Calculated properties

According to HISS+SOC, the (11-20) surface of Cs3GaF6 (space group R-3) (6.7 Å film) has an electron affinity of 1.13 eV.

At the r2SCAN level, the MnRaSbF (101) surface (space group P4/nmm, No. 129) (8.2 Å film) (remark: not the ground state) shows a calculated energy gap of 0.00 eV.

At the vdW-DF-C09 level, Ni(Cu) (site 3 of 4) in Al2GaCu8 (space group P-1, No. 2) (1 in 24) shows an average DOS within approximately ±0.4 eV of the Fermi level of 0.271 states/eV per atom.

According to HSE12s, the NiIr4Ru4 (100) surface (space group I4/mmm, No. 139) (8.0 Å film) (remark: doubtful: it includes the strain energy of another functional's geometry) has a surface energy per unit area of 3.44 J/m2.

At the r2SCAN level, Sn substituting for Ir in Hf2ZrIrN (space group Cmcm) (1 in 6) shows a lattice constant a of 3.296 Å, a b lattice parameter of 11.47 Å, a lattice parameter c of 8.861 Å, a ⟨d⟩ from the doped site to its 6 NNs of 2.886 Å and a per-atom volume change ΔV/V0 of 1.330 %.

According to HSE06, Zn2Li2Rb2Te3S (space group C2, No. 5) has an atomic volume of 28.5 Å3/atom.

At the HSE06 level, the (10-10) surface of Cu3Ge (space group P63/mmc) (13.6 Å film) shows an average DOS within approximately ±0.2 eV of the Fermi level of 0.259 states/eV per atom.

According to SOGGA, a slab cut parallel to the (10-11) plane of TaTi2 (about 9 Å thick, with Sc for the outermost Ti) has an average DOS within approximately ±0.2 eV of the Fermi level of 1.458 states/eV per atom.